PBEsol+DMFT gives TiMoSi in Ima2 a theoretical band gap of 0.00 eV.

HSE predicts that Ba2HfZrO6 in P4/mmm has a theoretical band gap of 4.85 eV.